r2SCAN + SOC predicts that CB electrons in Na₂GeS₃ in P2₁/c, monoclinic has a Seebeck coefficient at 900 K (doping 1e+18 per cm³) of -716 μV/K, a Seebeck coefficient at 900 K (doping 1e+19 per cm³) of -518 μV/K, a Seebeck coefficient at 900 K (doping 1e+20 per cm³) of -323 μV/K and a Seebeck coefficient at 900 K (doping 1e+21 per cm³) of -137 μV/K. r2SCAN + SOC gives CB electrons in monoclinic GaTe a Seebeck coefficient at 900 K (doping 1e+18 per cm³) of -657 μV/K, a Seebeck coefficient at 900 K (doping 1e+19 per cm³) of -461 μV/K, a Seebeck coefficient at 900 K (doping 1e+20 per cm³) of -272 μV/K and a Seebeck coefficient at 900 K (doping 1e+21 per cm³) of -126 μV/K. r2SCAN + SOC gives CB electrons in Ba₅SrTe₆ in C2/m, monoclinic a Seebeck coefficient at 900 K (doping 1e+18 per cm³) of -628 μV/K, a Seebeck coefficient at 900 K (doping 1e+19 per cm³) of -430 μV/K, a Seebeck coefficient at 900 K (doping 1e+20 per cm³) of -237 μV/K and a Seebeck coefficient at 900 K (doping 1e+21 per cm³) of -82 μV/K. r2SCAN + SOC predicts that free holes in Mg₃SeS₂ in Immm, orthorhombic has a Seebeck coefficient at 900 K (doping 1e+18 per cm³) of 722 μV/K, a Seebeck coefficient at 900 K (doping 1e+19 per cm³) of 524 μV/K, a Seebeck coefficient at 900 K (doping 1e+20 per cm³) of 328 μV/K and a Seebeck coefficient at 900 K (doping 1e+21 per cm³) of 154 μV/K. HSE06 + SOC predicts that holes in Mg4Se3S in Pm-3m has a Seebeck coefficient at 900 K (doping 1e+18 per cm³) of 742 μV/K, a Seebeck coefficient at 900 K (doping 1e+19 per cm³) of 544 μV/K, a Seebeck coefficient at 900 K (doping 1e+20 per cm³) of 349 μV/K and a Seebeck coefficient at 900 K (doping 1e+21 per cm³) of 176 μV/K. r2SCAN + SOC gives free holes in marcasite-type RuTe₂ (remark: The undoped crystal's own electrons and holes change the coefficient by 10 μV/K or more up to 10¹⁸ per cm³ at 600 K and up to 10¹⁹ at 900 K, and the second set's often at heavier doping and lower temperature too. Those values hang on the gap, and on giving electrons and holes the same relaxation time. r2SCAN usually makes a gap too narrow. HSE06 gives these bands a gap of 0.97 eV) a Seebeck coefficient at 900 K (doping 1e+18 per cm³) of 66 μV/K, a Seebeck coefficient at 900 K (doping 1e+19 per cm³) of 225 μV/K, a Seebeck coefficient at 900 K (doping 1e+20 per cm³) of 229 μV/K and a Seebeck coefficient at 900 K (doping 1e+21 per cm³) of 117 μV/K. r2SCAN + SOC predicts that free holes in D022 VAl₃ (remark: The undoped crystal's own electrons and holes change the coefficient by 10 μV/K or more up to 10²¹ per cm³ at 300 K, up to 10²¹ at 600 K and up to 10²¹ at 900 K, and the second set's often at heavier doping and lower temperature too. Those values hang on the overlap, and on giving electrons and holes the same relaxation time. HSE06 gives these bands no gap) has a Seebeck coefficient at 900 K (doping 1e+18 per cm³) of 5 μV/K, a Seebeck coefficient at 900 K (doping 1e+19 per cm³) of 5 μV/K, a Seebeck coefficient at 900 K (doping 1e+20 per cm³) of 11 μV/K and a Seebeck coefficient at 900 K (doping 1e+21 per cm³) of 58 μV/K. r2SCAN + SOC gives CB electrons in Ge₂S₃ in Pnma, orthorhombic (remark: The undoped crystal's own electrons and holes change the coefficient by 10 μV/K or more up to 10¹⁸ per cm³ at 600 K and up to 10¹⁹ at 900 K, and the second set's often at heavier doping and lower temperature too. Those values hang on the gap, and on giving electrons and holes the same relaxation time. r2SCAN usually makes a gap too narrow. HSE06 gives these bands a gap of 0.99 eV) a Seebeck coefficient at 900 K (doping 1e+18 per cm³) of -116 μV/K, a Seebeck coefficient at 900 K (doping 1e+19 per cm³) of -273 μV/K, a Seebeck coefficient at 900 K (doping 1e+20 per cm³) of -310 μV/K and a Seebeck coefficient at 900 K (doping 1e+21 per cm³) of -123 μV/K.